Formula	Symmetry	System	Functional	Result	experimental value
Mo₂CoGe	F4̄3m	lattice parameters set to Fe₂CoGe values	DFT (LDA)	calculated band gap 0.0 eV	-
YLuCl₂Br₄	C2	-	r2SCANh	calculated band gap 5.3 eV	-
lead orthogermanate	P2₁/c	-	DFT (r2SCAN)	volume 16 Å³/atom	-
HfNb2MoC4	C2/m	-1.5% uniaxial strain along [001]	DFT (r2SCAN)	longest distance from Nb to its first shell of neighbours 2.250 Å; mean transverse strain 0.392 %	-
ScInTe₂	P3̄m1	-	SCAN	volume 31 Å³/atom	-
Fe4Cd3Ge	P4/mmm	on the lattice of Fe4Al3Ge	PET-OMat-S (machine-learned potential)	bulk modulus 296 GPa	-
MnPtSn	F4̄3m	lattice parameters set to UPtSn values	DFT (r2SCAN)	net magnetic moment 1.4 μB/atom	unstrained MnPtSn (F-43m): saturation moment per atom 1.17 μB (ground state)
TiVO4	Cmmm	-	MACE-MPA-0 (machine-learned potential)	energy relative to the I41md order 3.498 meV/atom	-